| formula | space group | system | method | remark | result | experiment |
|---|---|---|---|---|---|---|
| TlSbSn2O6 | Amm2 | - | PBE | doubtful: it includes the strain energy of another functional's geometry | formation enthalpy -1.1 eV atom⁻¹ | - |
| K2AlBZrO6 | R3m | - | PBE | - | lowest zone-centre optic mode frequency (negative when imaginary) -50.79 cm-1; direction-averaged optical dielectric constant 3.202; mean long-wavelength refractive index 1.790; birefringence n∥ − n⊥ relative to the optic axis -0.139 | - |
| MgZnO2 | Cm, No. 8 | Cm atomic arrangement with 50% mixed pairs | HSE06 | doubtful: it includes the strain energy of another functional's geometry | energy relative to the Cm ordering with 56% unlike pairs 0.448 meV/atom | - |
| cubic gallium nitride | - | - | WC | - | calculated minimum vertical band gap 1.695 eV | band gap = 3.3 eV (zincblende, 0 K, direct) |
| Cs2BrCl | P4/mmm, No. 123 | - | PBE0@PBE | - | calculated VBM–CBM gap 6.8 eV | - |
| MoN (molybdenum mononitride) | P6_3/mmc, No. 194 | +2% equibiaxial strain in (0001) | PBEsol | - | mean density of states in a window of roughly ±0.2 eV centred on EF 0.389 states/eV per atom; E_strained − E_unstrained 17.18 meV/atom; average in-plane normal stress (+ tensile, − compressive) 13.42 GPa | - |
| LiLaMn2O6 | Pmc2_1, No. 26 | - | r2SCAN | - | max. atomic spin moment ms 2.920 μB | - |
| BP (boron phosphide) | - | atomically thin sheet | PBEsol | without LO-TO splitting | maximum zone-center phonon frequency (no LO-TO splitting) 969 cm-1 | - |